{"formula": "CaAuAs", "sg": "P6₃mc, no. 186", "xc": "mBEEF", "remark": "doubtful", "V/N [Å³/atom]": 22.5}
{"formula": "BaVN₂", "sg": "P4/nmm, no. 129", "xc": "PBEsol", "near-Fermi-level density of states (DOS, window half-width ≈ 0.2 eV) [states/eV per atom]": 0.677}
{"formula": "chalcopyrite-type ZnSnSb₂", "case": "-1% [110] uniaxial strain", "xc": "SOGGA", "lowest zone-centre optic mode frequency (negative when imaginary) [1/cm]": 38.71}
{"formula": "In₅GaAs₃PSb₂", "sg": "P1, no. 1", "xc": "r2SCAN", "V/N [Å³/atom]": 29.0}
{"formula": "Zr2SSeTe2", "sg": "P3m1", "xc": "HSE06+D3(BJ)", "near-Fermi-level density of states (DOS, window half-width ≈ 0.2 eV) [states/eV per atom]": 0.181}
{"formula": "Tl₂ZrCl₄IBr", "sg": "Cm, no. 8", "case": "biaxially strained by +3% in the (001) plane", "xc": "HSE06", "calculated band gap [eV]": 3.45}
{"formula": "HfS₃", "sg": "P2₁/m, no. 11", "xc": "LDA", "remark": "without LO-TO splitting", "top zone-centre optical mode [1/cm]": 497, "expt.": "highest zone-centre phonon 524 cm⁻¹ (298 K, Ag mode, Raman)"}
{"formula": "InAl₂N₃", "sg": "P3m1, no. 156", "case": "biaxially strained by +2.25% in the (101̄0) plane", "xc": "PBEsol", "remark": "doubtful", "direction-averaged optical dielectric constant": 5.895, "direction-averaged n(0)": 2.428}
{"formula": "Ba₂SrCaC₄O₁₂", "sg": "Pm, no. 6", "xc": "PBEsol+D3(BJ)", "remark": "doubtful: it includes the strain energy of another functional's geometry", "heat of formation [eV atom⁻¹]": -2.51}
{"formula": "YSc₄AlN₆", "sg": "Pmmm, no. 47", "xc": "r2SCAN", "reciprocal of the direction-averaged inverse hole effective mass [m0]": 0.355}
{"formula": "SrMg2N2", "sg": "P-3m1", "xc": "r2SCAN", "V/N [Å³/atom]": 14.3}
{"formula": "Cr₂FeAl", "sg": "Pmmm, no. 47", "case": "biaxially strained by +1.2% in the (001) plane", "xc": "PET-OMat-S (machine-learned potential)", "E_strained − E_unstrained [meV/atom]": 2.672, "avg. in-plane stress (+ = tension) [GPa]": 3.008}
{"formula": "K₃SbTe₄", "sg": "I4̄3m, no. 217", "xc": "mBJ", "electron band mass [m0]": 0.53}
{"formula": "ZrRu₃C", "sg": "Pm3̄m, no. 221", "xc": "LAK", "near-Fermi-level density of states (DOS, window half-width ≈ 0.2 eV) [states/eV per atom]": 0.292}
{"formula": "InGaAl₄P₆", "sg": "P3m1, no. 156", "case": "biaxially strained by -3% in the (0001) plane", "xc": "GFN1-xTB (tight binding)", "E_strained − E_unstrained [meV/atom]": 19.45, "avg. in-plane stress (+ = tension) [GPa]": -4.872}
{"formula": "MgTlI₃", "sg": "P2₁/m, no. 11", "xc": "r2SCAN+rVV10", "electron band mass [m0]": 0.43}